Simulation summary

When a sheet of MoS2 is calculated with PW91, the CBM depth below vacuum is 4.24 eV.
When a sheet of Ga2SeS is calculated with PBE+D3 (remark: doubtful), the CBM depth below vacuum is 4.02 eV.
We ran RPBE on a sheet of YInS2Cl2 (remark: doubtful) and found that its CBM depth below vacuum is 4.05 eV.
When a sheet of PtPdSe2S2 (uniaxial ε = +2.25% along the shortest lattice translation) is calculated with optB88-vdW, the CBM depth below vacuum is 4.42 eV.
When a sheet of In2TeSe (+2% biaxial strain in its plane) is calculated with PBE (remark: doubtful), the CBM depth below vacuum is 4.49 eV.
When a sheet of Pb2SSe is calculated with PBE (remark: doubtful), the CBM depth below vacuum is 2.98 eV.
We ran PBE on a sheet of GeSSe (on the lattice of SnSSe) (remark: doubtful) and found that its CBM depth below vacuum is 5.82 eV.
When a sheet of HfSeTe (in-plane strain: +1.2%, biaxial) is calculated with HSE03, the CBM depth below vacuum is 4.67 eV.
We ran r2SCAN on a sheet of Bi3SbTe6 (+2% uniaxial strain along the shortest lattice vector, other dimensions fixed) (remark: doubtful) and found that its CBM depth below vacuum is 4.56 eV.
When a sheet of W2S3Se (in-plane strain: +2%, biaxial) is calculated with optB88-vdW (remark: doubtful), the CBM depth below vacuum is 4.59 eV.
We ran PBEsol+D3(BJ) on a sheet of GaSbBr6 and found that its CBM depth below vacuum is 4.57 eV.
We ran HSE06 on a sheet of MnLa2Se2Te2 and found that its CBM depth below vacuum is 4.35 eV.